Task: estimate the rev-vdW-DF2 result for Ga₂PdI₈ [C2/m, no. 12].
Answer: density 4.90 g/cm³ and energy above competing phases 7 meV/atom

Q: What does r2SCAN give for PtLuAs [P6₃/mmc, no. 194]?
A: The density is 12.78 g/cm³, the energy above competing phases is 54 meV/atom, the cohesive energy is 5.56 eV/atom and the states at Fermi level is 0.20 per eV per atom.

Q: What does r2SCAN give for Sn₂PbCa₆ [P-3m1, no. 164]?
A: The density is 3.51 g/cm³, the energy above competing phases is 13 meV/atom and the cohesive energy is 3.16 eV/atom.

Q: What does r2SCAN+rVV10 give for NbNi₂Te₂ [Pnma, no. 62]?
A: The density is 7.78 g/cm³, the energy above competing phases is 7 meV/atom, the cohesive energy is 4.72 eV/atom and the states at Fermi level is 0.54 per eV per atom.

Q: What does PBE give for HoAl₃B₄O₁₂ [R32, no. 155]?
A: The density is 4.33 g/cm³ and the energy above competing phases is 2 meV/atom.

Task: estimate the r2SCAN+U result for MnSrO₃ [P6₃/mmc, no. 194].
Answer: density 5.12 g/cm³ and energy above competing phases 54 meV/atom

Q: What does r2SCAN+U give for HfFeO₃ [Pnma, no. 62]?
A: The density is 8.94 g/cm³ and the energy above competing phases is 160 meV/atom.

Q: What does r2SCAN give for V₃LiS₆ [P-1, no. 2]?
A: The density is 3.26 g/cm³, the energy above competing phases is 23 meV/atom, the cohesive energy is 4.49 eV/atom and the states at Fermi level is 0.32 per eV per atom.

Q: What does PBE give for CrS₂ [Pa-3, no. 205]?
A: The density is 4.10 g/cm³, the energy above competing phases is 169 meV/atom, the cohesive energy is 3.92 eV/atom and the states at Fermi level is 0.13 per eV per atom.

Task: estimate the r2SCAN+rVV10 result for Tl2AgFeF6 [Fm-3m].
Answer: density 7.20 g/cm³, energy above competing phases -12 meV/atom and cohesive energy 3.93 eV/atom

Task: estimate the r2SCAN result for Au₄K [Cmcm, no. 63].
Answer: density 9.11 g/cm³, cohesive energy 3.06 eV/atom and states at Fermi level 0.25 per eV per atom

Task: estimate the r2SCAN+rVV10 result for B2 CsBr.
Answer: density 4.57 g/cm³ and cohesive energy 3.19 eV/atom
In experiments on it, the density is 4.44 g/cm³ (CsCl type, 293 K) and the cohesive energy is 3.05 eV per atom (from formation heats).

Q: What does r2SCAN+rVV10 give for Cd3AsCl3 [Pnma]?
A: The density is 4.60 g/cm³, the energy above competing phases is 11 meV/atom and the cohesive energy is 2.53 eV/atom.

Q: What does r2SCAN give for WZrO₄F₂ [P1, no. 1]?
A: The density is 5.06 g/cm³, the energy above competing phases is 36 meV/atom and the cohesive energy is 6.43 eV/atom.

Q: What does PBE give for Be₄CN₄ [Cmcm, no. 63]?
A: The density is 2.97 g/cm³, the energy above competing phases is 208 meV/atom and the cohesive energy is 5.45 eV/atom.

Q: What does r2SCAN+U give for cubic FeKRb₂F₆?
A: The density is 3.61 g/cm³ and the energy above competing phases is -16 meV/atom.

Task: estimate the r2SCAN+U result for Pb2MnF6 [Cmce].
Answer: density 7.58 g/cm³ and energy above competing phases 18 meV/atom
Experimentally, Pb2MnF6 (tetragonal, P42/nbc) has a density of 7.1 g/cm³ (powder, pycnometry).

Task: estimate the r2SCAN+D4 result for MoVS₂Br₂ [Imm2, no. 44].
Answer: density 5.01 g/cm³ and energy above competing phases 89 meV/atom

Task: estimate the r2SCAN+rVV10 result for HgF [I4/mmm, no. 139].
Answer: density 10.26 g/cm³ and cohesive energy 2.19 eV/atom
Experimentally, it has a density of 8.73 g/cm³ (288 K).

Task: estimate the PBEsol result for Mo₂TiC₂ [R-3m, no. 166].
Answer: density 7.80 g/cm³ and states at Fermi level 0.58 per eV per atom

Task: estimate the r2SCAN result for OsMnCa₂O₆ [P2₁/m, no. 11].
Answer: density 6.18 g/cm³ and cohesive energy 5.58 eV/atom

Q: What does r2SCAN give for Be₄CsP₃ [P4/mmm, no. 123]?
A: The density is 3.17 g/cm³, the energy above competing phases is -29 meV/atom and the cohesive energy is 3.72 eV/atom.

Task: estimate the r2SCAN+rVV10 result for BeYTlBr₇ [P-3, no. 147].
Answer: density 4.74 g/cm³, energy above competing phases 51 meV/atom and cohesive energy 3.46 eV/atom

Task: estimate the r2SCAN result for Be2PtS3 [P-4m2].
Answer: density 5.40 g/cm³, energy above competing phases 5 meV/atom and cohesive energy 4.68 eV/atom